With RPBE, we obtain for LiTaO3 (R3c) (LiNbO3-type structure, in tension along [2-1-10], other stresses relaxed) a true stress at 7.5% elongation of 7.52 GPa, a true stress at 10% elongation of 7.44 GPa and a true stress at 12.5% elongation of 7.20 GPa.
Calculations on NbSe3 (P21/m) (r2SCAN structure, axes b < a < c) with PBEsol + Boltzmann transport with a constant relaxation time (remark: the same calculation in r2SCAN missed its lab check on Hall coefficients for a constant mean free path; without dispersion, so weakly bound layers or chains may lie too far apart; so anisotropic that a polycrystal's value can lie far from the mean; numerically unsure, as it hardly conducts in one direction) yield a 295 K ordinary Hall coeff. (low field, avg. over directions, − for electrons, + for holes) of -23.7 ×10⁻¹⁰ m³/C.